{"compound": "PtCl(OH)₅²⁻ ion in water solution", "system": "octahedral, singlet", "method": "B3LYP-D4/C-PCM with 12 explicit outer waters", "d_avg(Pt–Cl) [angstrom]": 2.369, "Pt–O(H) bond length (avg.) [angstrom]": 2.026, "number of H-bonds donated by the solute to the outer waters": 4, "total number of HBs accepted from the outer solvating waters": 11}
{"compound": "aqueous [PtCl3(H2O)]⁻", "system": "square planar, singlet", "method": "B3LYP-D4/C-PCM with 12 explicit outer waters", "d_avg(Pt–Cl) [angstrom]": 2.341, "mean Pt–O(H2O) bond length [angstrom]": 2.085, "number of H-bonds donated by the solute to the outer waters": 2, "total number of HBs accepted from the outer solvating waters": 7}